Formula	Case	Theory	Result
[MoO2F(OH)3]³⁻ dissolved in water	distorted octahedron, spin multiplicity 2	B3LYP-D4/C-PCM with no outer waters	Mo-F distance 2.175 Å; shortest bond length from Mo to oxo 1.761 Å; longest bond length from Mo to oxo 1.811 Å; minimum molybdenum–oxygen bond length to an OH ligand 2.087 Å; longest Mo–OH bond length 2.172 Å
aqueous [MoF3(H2O)3]	octahedral, quartet	B3LYP-D4/C-PCM with no outer waters	Mo-F distance 2.005 Å; length of the Mo–O(aqua) bond 2.220 Å
[MoF(OH)(H2O)4]⁺(aq)	octahedral, spin multiplicity 4	B3LYP-D4/C-PCM with no outer waters	Mo-F distance 1.997 Å; Mo–O distance to the hydroxido ligand 2.013 Å; shortest molybdenum–water bond length 2.175 Å; longest Mo–OH2 bond length 2.234 Å
aqueous [MoOF(OH)2(H2O)2]	distorted octahedral, doublet	B3LYP-D4/C-PCM with no outer waters	Mo-F distance 1.970 Å; Mo–O distance (terminal oxo) 1.686 Å; minimum molybdenum–oxygen bond length to an OH ligand 1.930 Å; longest Mo–OH bond length 1.943 Å; shortest molybdenum–water bond length 2.208 Å; longest Mo–OH2 bond length 2.416 Å